DFT results

gaseous tetrakis(dimethylamino)germane (Ge(NMe2)4), C atom (bonded to 3 H and N; one of 8 alike), isolated molecule by r2SCAN ΔSCF on r2SCAN+rVV10 geometries → E_B(C 1s) (E_vac = 0, calibrated to one experimental line) 290.98 eV, C 1s core-level shift with respect to C bound to 4 H atoms in gaseous CH4 0.14 eV, C 1s initial-state shift vs. C bound to 4 H in CH4(g) 0.97 eV, C 1s BE shift due to final-state effects, referenced to C with 4 bonded H neighbors in CH4 vapor -0.83 eV
bare monoclinic HfO2(-111), C atom (in C5HF6O2; bonded to 3 F and C; C-F 1.32 to 1.38 Å, C-C 1.53 Å) of reacted hexafluoroacetylacetone (enol) (split into C5HF6O2 (on Hf) and H (on O)), coverage 0.76 per nm² by r2SCAN ΔSCF on r2SCAN+rVV10 geometries (remark: its lab check passed, but had no case like this; other products may be lower; less sure, as electrons probably drifted into a level that the hole pulls down) → C 1s XPS peak position on a binding-energy scale zeroed at the adsorbate-free surface's vacuum level and calibrated with one measured line 298.15 eV
clean Si(100)-p(2×2) with buckled dimers, C atom (bonded to 3 H and S) of intact adsorbed MeSH, coverage 0.85 per nm² by r2SCAN ΔSCF on r2SCAN+rVV10 geometries (remark: its lab check passed, but had no case like this; at best metastable, as a reacted form is lower; less sure, as electrons probably drifted into a level that the hole pulls down) → C 1s XPS peak position on a binding-energy scale zeroed at the adsorbate-free surface's vacuum level and calibrated with one measured line 290.74 eV
bare CoSi2(111), ending in a Si-Co-Si trilayer, C atom (bonded to 3 H and N; C-N 1.45 Å; one of 2 alike) of intact adsorbed Ta(NMe2)5, coverage 0.91 per nm² by RPBE ΔSCF on r2SCAN+rVV10 geometries (remark: its lab check passed, but had no case like this; at best metastable, as a reacted form is lower; the hole is probably overscreened in this small cell; a charge-transfer final state, so the main line may lie higher) → C 1s binding energy (referenced to the Fermi level, calibrated to one measured line) 286.71 eV
beta-Ga2O3 (010) (clean surface), C atom (in C5HF6O2; bonded to 3 F and C; C-F 1.33 to 1.35 Å, C-C 1.56 Å) of reacted hexafluoroacetylacetone (enol) (split into C5HF6O2 (on Ga and O) and H (on O)), coverage 0.73 per nm² by PBEsol ΔSCF on r2SCAN+rVV10 geometries (remark: its lab check passed, but had no case like this; the surface is metastable, as it has a lower form; other products may be lower) → C 1s XPS peak position on a binding-energy scale zeroed at the adsorbate-free surface's vacuum level and calibrated with one measured line 297.26 eV
SiO2(101) (α-cristobalite, single SiOH: 4.9 nm⁻²), C atom (in C4H12N2Si; bonded to 3 H and N; one of 4 alike) of the adsorbed product of the step O-SiH(NMe2)2* + H → O-Si(NMe2)2* + H2 (earlier: SiH(NMe2)3 binds at O-H and loses NMe2 as HNMe2), coverage 0.61 per nm² by r2SCAN ΔSCF on r2SCAN+rVV10 geometries (remark: its lab check passed, but had no case like this; the product may have lower forms) → C 1s XPS peak position on a binding-energy scale zeroed at the adsorbate-free surface's vacuum level and calibrated with one measured line 291.11 eV
bare Rh(111), C atom (bonded to 3 H and C; one of 2 alike) of intact adsorbed Ru(EtCp)2, coverage 1.01 per nm² by r2SCAN ΔSCF on r2SCAN+rVV10 geometries (remark: its lab check passed, but had no case like this; partly dissociated, with a bond stretched by over 18%) → C 1s binding energy (referenced to the Fermi level, calibrated to one measured line) 284.36 eV
H:Si0.5Ge0.5(100)-(2×1) with both atoms of every dimer singly H-terminated, C atom (bonded to 3 H and N; one of 2 alike) of intact adsorbed 1,3-dimethylimidazol-2-ylidene, coverage 0.82 per nm² by r2SCAN ΔSCF on r2SCAN+rVV10 geometries (remark: one random arrangement of the alloy; at best metastable, as a reacted form is lower; a bond of the surface opens) → C 1s XPS peak position on a binding-energy scale zeroed at the adsorbate-free surface's vacuum level and calibrated with one measured line 291.67 eV
amorphous Al2O3 surface at a coverage of 7.2 OH per nm², C atom (in a molecule with no bond to the surface; bonded to 2 C and S) of intact adsorbed PhSH, coverage 0.90 per nm² by HSE06 ΔSCF on r2SCAN+rVV10 geometries (remark: its lab check passed, but had no case like this; one small patch, and a learned potential made the glass; the surface is metastable, as it has a lower form) → C 1s XPS peak position on a binding-energy scale zeroed at the adsorbate-free surface's vacuum level and calibrated with one measured line 291.09 eV
bare Cu(111) slab, C atom (in CO; bonded to O, and to Cu of the surface) of reacted Cr(CO)6 (split into C5CrO5 (on Cu) and CO (on Cu)), coverage 1.14 per nm² by r2SCAN ΔSCF on r2SCAN+rVV10 geometries (remark: its lab check passed, but had no case like this; other products may be lower) → C 1s binding energy (referenced to the Fermi level, calibrated to one measured line) 286.17 eV
Ru(0001) slab with an ordered (2×2) overlayer of O adatoms in threefold hcp positions (¼ monolayer), C atom (bonded to 3 H and O; one of 4 alike) of intact adsorbed Hf(OMe)4, coverage 0.99 per nm² by RPBE ΔSCF on r2SCAN+rVV10 geometries (remark: its lab check passed, but had no case like this) → C 1s binding energy (referenced to the Fermi level, calibrated to one measured line) 285.86 eV
bare RuAl(110) surface, C atom (bonded to 3 H and N; one of 8 alike) of intact adsorbed Zr(NMe2)4, coverage 1.00 per nm² by r2SCAN ΔSCF on r2SCAN+rVV10 geometries (remark: its lab check passed, but had no case like this) → C 1s binding energy (referenced to the Fermi level, calibrated to one measured line) 285.47 eV
(2×2) phase of fcc-site O on Ir(111) at 1/4 ML coverage, C atom (bonded to 3 H and Si; C-Si 1.86 Å; one of 3 alike) of intact adsorbed SiMe4, coverage 0.98 per nm² by PBEsol ΔSCF on r2SCAN+rVV10 geometries (remark: its lab check passed, but had no case like this; the hole is probably overscreened in this small cell) → C 1s binding energy (referenced to the Fermi level, calibrated to one measured line) 283.55 eV
amorphous Si3N4 with 4.3 NH2 and 4.3 NH per nm², C atom (in C4F5; bonded to 2 F and C) of reacted hexafluorobutadiene (split into C4F5 (on N) and F (on Si)), coverage 0.86 per nm² by HSE06 ΔSCF on r2SCAN+rVV10 geometries (remark: its lab check passed, but had no case like this; one small patch, and a learned potential made the glass; the surface is metastable, as it has a lower form; other products may be lower; less sure, as electrons probably drifted into a level that the hole pulls down) → C 1s XPS peak position on a binding-energy scale zeroed at the adsorbate-free surface's vacuum level and calibrated with one measured line 293.78 eV
gaseous N,N'-dimethylacetamidine (HMe-amd), C atom (bonded to 3 H and N; the higher in binding energy of 2 such), isolated molecule by RPBE ΔSCF on r2SCAN+rVV10 geometries → E_B(C 1s) (E_vac = 0, calibrated to one experimental line) 291.36 eV, C 1s core-level shift with respect to C bound to 4 H atoms in gaseous CH4 0.52 eV
(110) surface of molybdenum with a 2×1 superstructure of oxygen in threefold hollows at half-monolayer coverage, C atom (bonded to 3 H and Si; one of 3 alike) of intact adsorbed SiMe3(OMe), coverage 0.89 per nm² by PBEsol ΔSCF on r2SCAN+rVV10 geometries (remark: its lab check passed, but had no case like this; at best metastable, as a reacted form is lower) → C 1s binding energy (referenced to the Fermi level, calibrated to one measured line) 284.12 eV
amorphous InGaZnO4 surface at a coverage of 6.9 OH per nm², C atom (bonded to 2 H, C and Al; one of 3 alike) of intact adsorbed AlEt3, coverage 0.86 per nm² by PBEsol ΔSCF on r2SCAN+rVV10 geometries (remark: its lab check passed, but had no case like this; one small patch, and a learned potential made the glass; the surface is metastable, as it has a lower form; at best metastable, as a reacted form is lower) → C 1s XPS peak position on a binding-energy scale zeroed at the adsorbate-free surface's vacuum level and calibrated with one measured line 287.89 eV
bare MgO(100), C atom (bonded to 3 H and Al, and to Mg of the surface) of intact adsorbed AlMe3, coverage 0.71 per nm² by PBEsol ΔSCF on r2SCAN+rVV10 geometries (remark: its lab check passed, but had no case like this) → C 1s XPS peak position on a binding-energy scale zeroed at the adsorbate-free surface's vacuum level and calibrated with one measured line 287.85 eV
bare W(110) slab, C atom (in C8H23N4Ti; bonded to 2 H and N, and to 3 W of the surface; one of 2 alike) of reacted Ti(NMe2)4 (split into C8H23N4Ti (on W) and H (on W)), coverage 0.88 per nm² by PBEsol ΔSCF on r2SCAN+rVV10 geometries (remark: its lab check passed, but had no case like this; other products may be lower) → C 1s binding energy (referenced to the Fermi level, calibrated to one measured line) 285.54 eV
O-terminated TiN(111) (1 ML of O on the sites of the next N layer, with H on one third of the O atoms), C atom (in C6H16N, which has no bond to the surface; bonded to 2 H, N and C; one of 3 alike) of reacted NEt3 (turned into C6H16N (with H from the slab, with no bond to the surface)), coverage 1.08 per nm² by PBEsol ΔSCF on r2SCAN+rVV10 geometries (remark: its lab check passed, but had no case like this; an idealized termination; other products may be lower; the hole is probably overscreened in this small cell; a charge-transfer final state, so the main line may lie higher) → C 1s binding energy (referenced to the Fermi level, calibrated to one measured line) 287.73 eV
gaseous ethoxytrimethylsilane (SiMe3(OEt)), C atom (bonded to 3 H and Si; one of 3 alike), isolated molecule by RPBE ΔSCF on r2SCAN+rVV10 geometries → E_B(C 1s) (E_vac = 0, calibrated to one experimental line) 289.75 eV, C 1s core-level shift with respect to C bound to 4 H atoms in gaseous CH4 -1.09 eV
gaseous ethylamine (EtNH2), C atom (bonded to 2 H, N and C), isolated molecule by r2SCAN ΔSCF on r2SCAN+rVV10 geometries → E_B(C 1s) (E_vac = 0, calibrated to one experimental line) 291.52 eV, C 1s core-level shift with respect to C bound to 4 H atoms in gaseous CH4 0.67 eV, C 1s initial-state shift vs. C bound to 4 H in CH4(g) 1.15 eV, C 1s BE shift due to final-state effects, referenced to C with 4 bonded H neighbors in CH4 vapor -0.48 eV
gaseous bis(tert-butyl)tellurium (Te(tBu)2), C atom (bonded to 3 C and Te; one of 2 alike), isolated molecule by HSE06 ΔSCF on r2SCAN+rVV10 geometries (remark: its lab check passed, but lacked some of these elements) → E_B(C 1s) (E_vac = 0, calibrated to one experimental line) 290.59 eV, C 1s core-level shift with respect to C bound to 4 H atoms in gaseous CH4 -0.25 eV
OH-terminated anatase TiO2(001) (4.7 terminal OH nm⁻²), C atom (in C5H16NSi, which has no bond to the surface; bonded to 3 H and Si; C-Si 1.85 Å; one of 2 alike) of reacted SiMe3(NMe2) (turned into C5H16NSi (with H from the slab, with no bond to the surface)), coverage 0.78 per nm² by PBEsol ΔSCF on r2SCAN+rVV10 geometries (remark: its lab check passed, but had no case like this; the real surface's full reconstruction is left out; other products may be lower) → C 1s XPS peak position on a binding-energy scale zeroed at the adsorbate-free surface's vacuum level and calibrated with one measured line 290.31 eV
bare Co(0001) slab, C atom (in C4H9S; bonded to 2 H, C and S) of reacted BuSH (split into C4H9S (on Co) and H (on Co)), coverage 1.19 per nm² by r2SCAN ΔSCF on r2SCAN+rVV10 geometries (remark: its lab check passed, but had no case like this; other products may be lower) → C 1s binding energy (referenced to the Fermi level, calibrated to one measured line) 284.69 eV
gaseous diethoxy(methyl)silane (SiHMe(OEt)2), C atom (bonded to 3 H and Si), isolated molecule by PBEsol ΔSCF on r2SCAN+rVV10 geometries → E_B(C 1s) (E_vac = 0, calibrated to one experimental line) 290.08 eV, C 1s core-level shift with respect to C bound to 4 H atoms in gaseous CH4 -0.76 eV